First-principles data

detailed balance with unit sticking on rev-vdW-DF2 predicts that Ir(Me-amd)(CO)2 adsorbed on Ir(111) (Me-amd: N,N'-dimethylacetamidinate) (remark: this method missed its lab check on binding energies) has a log10 of the thermal desorption rate constant k<sub>des</sub> in s⁻¹ at 200 °C of -16.7, a log10 of the thermal desorption rate constant k<sub>des</sub> in s⁻¹ at 300 °C of -10.5 and a log10 of the thermal desorption rate constant k<sub>des</sub> in s⁻¹ at 400 °C of -6.2. r2SCAN+rVV10 on rescaled r2SCAN geometries gives I trapped at a vacancy of Al in Al3Sc (Pm-3m) (remark: not checked against measurements; the small cell strains the interstitial, raising its energy) a log10 of the vacancy concentration per host atom required to trap 50% of the I at 100 °C of -55.3, a log10 of the vacancy concentration per host atom required to trap 50% of the I at 400 °C of -30.6 and a log10 of the vacancy concentration per host atom required to trap 50% of the I at 800 °C of -19.2. r2SCAN+rVV10 gives the reaction OH(surface) + 1/2 Br2(g) → Br(surface) + 1/2 O2(g) + 1/2 H2(g) on hydroxylated wurtzite ZnO(0001) (5.6 bridging OH/nm²) with 3.7 OH/nm² exchanged for Br (1.08 nm² surface cell) (remark: not checked against measurements; the polar slab has an unscreened field) an average reaction energy from zero to this coverage of 0.67 eV. r2SCAN+rVV10 gives SiH<sub>2</sub>I<sub>2</sub> adsorbed on Si(100)-(2×1) with one OH and one H per dimer, all OH on the same side of the row (coverage 0.85 × 10¹⁴ cm⁻², molecular state) a shortest H···I hydrogen-bond distance (surface O-H donor) of 2.67 Å, a largest Δd(I-Si) on adsorption of 0.024 Å and a largest Δd(Si-H) on adsorption of -0.005 Å. HSE06 on r2SCAN geometries gives an In atom (bonded to 6 O; 3.25 Å from the defect) at interstitial H (charge +1; as a hydroxyl; nearest metals Zn at 2.4 Å, Zn at 2.5 Å, Zn at 2.5 Å, Zn at 2.5 Å and In at 2.6 Å) in indium zinc oxide (amorphous, 1 In per 3 Zn) (remark: such values missed their lab check, which had only other elements; a learned potential made the glass) a ¹¹⁵In nuclear quadrupole coupling constant (C_Q) of -252 MHz. DFT-LDA gives yttrium-doped Hf<sub>0.5</sub>Zr<sub>0.5</sub>O<sub>2</sub>, monoclinic P21/c polymorph, 12.5% cation-site substitution, 3.12% of O sites vacant as compensation (fully relaxed, single Hf<sub>14</sub>Zr<sub>14</sub>Y<sub>4</sub>O<sub>62</sub> SQS) (remark: not checked against measurements) a minimum pseudocubic lattice parameter of 5.117 Å, an intermediate pseudocubic lattice parameter of 5.170 Å and a largest pseudocubic lattice parameter of 5.262 Å. HSE06 on r2SCAN geometries predicts that a Zn atom (bonded to 4 O; 2.19 Å from the defect) at an O vacancy (charge 0; the missing O was bonded to 1 In and 3 Zn; nearest metals In at 1.6 Å, Zn at 1.8 Å, Zn at 2.2 Å, Zn at 2.6 Å and In at 3.2 Å) in InGaZnO<sub>4</sub> in the amorphous phase (remark: such values missed their lab check; a learned potential made the glass) has a ⁶⁷Zn quadrupolar coupling constant C_Q of 36.3 MHz. HSE06 on r2SCAN geometries predicts that a Zn atom (bonded to 4 O; to 5 O without the defect; 3.98 Å from the defect) at an O vacancy (charge +2; the missing O was bonded to 1 In, 1 Ga and 1 Zn; nearest metals Zn at 2.0 Å, Ga at 2.5 Å, In at 2.5 Å, Zn at 3.2 Å and Ga at 3.6 Å) in In-Ga-Zn oxide (amorphous, 4:2:3 metal atomic ratio) (remark: such values missed their lab check; a learned potential made the glass) has a ⁶⁷Zn quadrupolar coupling constant C_Q of 31.2 MHz. transition-state theory on r2SCAN+rVV10 with PBEsol's prefactor gives an individual Co adatom at the Rh(111) B-step with triangular microfacets (remark: this method missed its lab check on barriers; the slab's magnetism may be an artefact; the prefactor is assumed, and may be tenfold off) a step-down rate per path via exchange with a step-edge atom at 25 °C of 2.3e+06 s⁻¹, a step-down rate per path via exchange with a step-edge atom at 100 °C of 3.9e+07 s⁻¹, a step-down rate per path via exchange with a step-edge atom at 250 °C of 9.9e+08 s⁻¹ and a step-down rate per path via exchange with a step-edge atom at 400 °C of 5.9e+09 s⁻¹. r2SCAN+rVV10//rev-vdW-DF2 gives BH<sub>3</sub>* dissociation to BH<sub>2</sub>* + H* on Cl/Mo(110) with 5.3 Cl atoms/nm² (surface cell area 1.12 nm²) (remark: not checked against measurements; the layer rearranges into a higher form than its reference, and a lower one may exist) a ΔE<sub>rxn</sub> (species adsorbed separately) of -0.32 eV. scalar-relativistic MP2 gives an isolated pair of neutral B and Nb atoms (lowest electronic state found, spin-unrestricted) (remark: unlike r2SCAN's) a N↑ − N↓ at 0.7 Å separation of 2, a N↑ − N↓ at 0.8 Å separation of 2, a N↑ − N↓ at 0.9 Å separation of 2, a N↑ − N↓ at 1.2 Å separation of 0.00, a N↑ − N↓ at 1.3 Å separation of 0.00 and a N↑ − N↓ at 1.4 Å separation of 0.00. PBE0-D3(BJ)//ωB97X-D3(BJ) predicts that the gas-phase ion-pair formation e⁻ + InEtCl → InEt⁺ + Cl⁻ + e⁻ (remark: not checked against measurements) has a thermodynamic threshold energy at 0 K of 6.28 eV. ωB97X-D3(BJ) predicts that gaseous Te(OEt)2⁻ (doublet, anion of: diethoxotellurium) has a Hirshfeld charge of the tellurium atom of -0.03 e, a Hirshfeld charge on each ethoxo ligand of -0.48 e, a Hirshfeld spin on Te of 0.77 and a Hirshfeld spin population on each ethoxo ligand of 0.11. rev-vdW-DF2 gives the band of the torsion of CH3 bonded to N (the lower in wavenumber of 2 such; 4 modes per cell) at the reacting site after the step Hf(NMe2)4 → Hf(NMe2)3* + NMe2* on bare Ru(0001) (1.0 nm² cell) (remark: such values missed their lab check in r2SCAN+rVV10; the product may have lower forms) a mean harmonic wavenumber weighted by IR intensity of 324 cm^-1. PBEsol + Landauer transport predicts that Ti on the Al site at the Σ3 (112)[1-10] symmetric tilt grain boundary of CsCl-type RuAl (GB solute coverage = 4.59 atoms nm⁻²) (remark: the same calculation in r2SCAN missed its lab check on pure metals' clean boundaries; may not be converged) has an increase in resistance-area product over the clean boundary of 0.095 fΩ m², a specific resistance of 0.717 fΩ m², an average reflection probability R of 49.5 % and a Landauer G/A of 0.6903 ×10¹⁵ S/m². HSE06-D3(BJ)//r2SCAN+rVV10 gives the reaction [C2H3O2]* + Mo(MeCp)(CO)2(NO) → [C2H3O2]Mo(MeCp)(CO)(NO)* + CO (Mo(MeCp)(CO)2(NO) = dicarbonyl(methylcyclopentadienyl)(nitrosyl)molybdenum) at a full inhibitor layer of acetic acid (bound by AcOH + OH* → C2H3O2* + H2O; 5.4 per nm²), less one molecule per cell, on amorphous Al<sub>2</sub>O<sub>3</sub> with 7.2 OH/nm² (1.11 nm² supercell) (remark: not checked against measurements; an unconfirmed saddle; one patch of a glass that a learned potential made; the reference layer relaxed to a lower form; the slab has a lower form) a ΔE<sub>TS</sub> (vs. separated reactants) of 1.07 eV and an activation barrier relative to the adsorbed state of 2.04 eV. r2SCAN on r2SCAN+rVV10 geometries gives a C atom (bonded to H and 2 C; one of 3 alike) of intact adsorbed pyridine on pristine Cu(111) (coverage 1.14 × 10¹⁴ cm⁻²) (remark: a charge-transfer final state, so the main line may lie higher) a final-state Bader charge of C, including the core-hole charge of -1.28 e and an increase in the adsorbate's Bader electron population with the core hole (an overestimate of the charge transfer) of 0.85. r2SCAN with HSE06 band edges gives W incorporated on the Ge sublattice (W<sub>Ge</sub>) in zincblende GeSi (F-43m) (remark: spin-orbit coupling matters here, and is left out; less sure for a partly filled d or f shell; a charge may not be stable) an ε(1-/2-) − E<sub>v</sub> of 1.07 eV and an E<sub>c</sub> − ε(1-/2-) of 0.02 eV. HSE gives a near-interface O vacancy with added NH, for a-Al<sub>2</sub>O<sub>3</sub> on a-InGaZnO<sub>4</sub> (distance from interface 1 into the amorphous InGaZnO<sub>4</sub>: 6.4 Å) (remark: one site in one model; the defect moves or rebonds away from this site; a lower structure may be missing; not checked against measurements) an energy needed to detach the bound NH as a free radical when the Fermi level lies at the conduction band minimum (CBM) of amorphous InGaZnO<sub>4</sub> of 2.82 eV. HSE predicts that oxygen vacancy with 2 incorporated fluorine atoms near the interface of amorphous HfO<sub>2</sub> on amorphous In<sub>2</sub>O<sub>3</sub> (distance from interface 1 into the amorphous In<sub>2</sub>O<sub>3</sub>: 6.5 Å) (remark: one site in one model; a lower structure may be missing; not checked against measurements) has a binding energy (positive if bound) relative to 2 separate atoms of interstitial F 5.8 Å into the amorphous In<sub>2</sub>O<sub>3</sub>, Fermi level at the VBM of amorphous In<sub>2</sub>O<sub>3</sub> of -2.19 eV, a binding energy (positive if bound) relative to 2 separate atoms of interstitial F 5.8 Å into the amorphous In<sub>2</sub>O<sub>3</sub>, Fermi level at mid-gap of amorphous In<sub>2</sub>O<sub>3</sub> of 0.87 eV and a F binding energy, positive when bound, referenced to 2 separate F_i 5.8 Å into a-In<sub>2</sub>O<sub>3</sub>, E<sub>F</sub> at the CBM of a-In<sub>2</sub>O<sub>3</sub> of 2.10 eV. HSE predicts that As on Si's site next to interstitial H in alpha-quartz SiO2 (P3221) (in its lowest form at each charge) (remark: not checked against measurements) has a lowest principal value of the force dipole tensor at defect charge q = 0 (positive when it dilates the crystal) of 0.0 eV, a P<sub>2</sub> (q = 0), elastic dipole tensor eigenvalue with P<sub>1</sub> ≤ P<sub>2</sub> ≤ P<sub>3</sub> (positive for expansion) of 4.1 eV and a highest principal component of the elastic dipole tensor, P<sub>max</sub> (charge state 0, positive for expansion of the host) of 10.3 eV. LAK gives AlPtZr (P-62m) (relaxed using the r2SCAN functional) a resistivity–mean free path product for transport along a, constant-λ approximation of 30.3 ×10⁻¹⁶ Ω m², a ρ₀λ product along c (constant mean free path approximation) of 9.23 ×10⁻¹⁶ Ω m² and a resistivity scaling figure of merit ρλ (constant-λ approximation, from orientation-averaged σ) of 17.2 ×10⁻¹⁶ Ω m². harmonic transition-state theory on optB88-vdW//rev-vdW-DF2 gives the reaction SiF2CH3* → CH3* + SiF2* on Si-terminated MnP-type RhSi(011) (axes b < a < c) (remark: the same calculation in rev-vdW-DF2 missed its lab check on barriers) a log₁₀ of the forward rate constant k<sub>f</sub> (s⁻¹) at 200 °C of 5.7, a log₁₀ of the forward rate constant k<sub>f</sub> (s⁻¹) at 300 °C of 6.9, a log₁₀ of the forward rate constant k<sub>f</sub> (s⁻¹) at 400 °C of 7.7 and a 300 °C reverse rate constant per site at unit coverages, log10(k/s⁻¹) of 2.5. a collision-limit estimate on PBE0-D3(BJ) gives the gas-phase reaction TaF5(SMe2) → TaF5 + Me2S (remark: not checked against measurements) an upper bound on log10(k∞/s⁻¹) at 200 °C of 7.7, an upper bound on log10(k∞/s⁻¹) at 300 °C of 9.5 and an upper bound on log10(k∞/s⁻¹) at 400 °C of 10.7.